Computed values

- Pb$_{2}$SnFe$_{6}$Si$_{3}$ (P3m1, #156), on the lattice of Fe6SnGe2Si3: r²SCAN+rVV10 magnetization M 0.9 μ_B/atom
- NiPd (P$\bar{3}$m1, #164), -3% biaxial strain in the (0001) plane: DFT (PBEsol) magnetization M 0.5 μ_B/atom